Formula & Space group & Case & Method & Remark & Result \\
\hline
Mn2SiO4 & Fd-3m, cubic & keeping the Co2SiO4 lattice & DFT (LDA) & doubtful & density of states within about 0.4 eV of the Fermi energy 0.576 states/eV per atom; spin polarization near the Fermi level 39.10 % \\
ThGa & Pnma, orthorhombic & - & DFT (r2SCAN) & - & density of states within about 0.4 eV of the Fermi energy 0.825 states/eV per atom \\
Sn2GePb5 & P3m1, trigonal & - & DFT-PBE & - & density of states within about 0.4 eV of the Fermi energy 0.297 states/eV per atom \\
Ti5RhAl10 & P4mm, tetragonal & - & DFT (r2SCAN) & - & density of states within about 0.4 eV of the Fermi energy 0.472 states/eV per atom \\
MoTe2 & P21/m & - & r2SCAN+D3(BJ) & - & density of states within about 0.4 eV of the Fermi energy 0.300 states/eV per atom \\
Mo3ReS4Te4 & Pm & - & rev-vdW-DF2 & - & density of states within about 0.4 eV of the Fermi energy 0.357 states/eV per atom \\
TiCr2NbO8 & Cmmm, orthorhombic & under 4 GPa & revPBE & - & density of states within about 0.4 eV of the Fermi energy 0.232 states/eV per atom; spin polarization near the Fermi level 99.41 %; largest local magnetic moment (spin contribution) 2.347 μ_B \\
SnGe10Si & Pm, monoclinic & [001], [010] shear strain component = +2.25% & GFN1-xTB (tight binding) & - & density of states within about 0.4 eV of the Fermi energy 0.078 states/eV per atom; total energy per atom referenced to zero strain 1.187 meV per atom; shear stress component 0.667 GPa \\